Crystal; Symmetry; System; Method; Remark; Result
orthorhombic strontium diiodide; Pbca, #61; Te substitutional on I (TeI) (3-fold site), 1 out of 16; GGA-PBEsol; -; total spin magnetic moment of the cell 1 Bohr magnetons
orthorhombic Mn₂HfWO₈; Cmmm, #65; S substitutional on O (SO) (next to 2 Mn and 1 W), 1 out of 16; GGA-PBEsol; not the ground state; "total spin magnetic moment of the cell 16 Bohr magnetons; maximum spin magnetic moment on a single atom 3.284 Bohr magnetons"